Calculated properties

PBEsol gives ordered CdTe₀.₇₅Se₀.₂₅ (P4̄3m) ((001) biaxial strain, ε = +0.8%) an effective mass of electrons of 0.05 m_0.
r²SCAN+rVV10 gives TaRuFeIn (F-43m) (on the lattice of TaRuFeAl) a magnetic moment per atom of 0.00 μ_B/atom.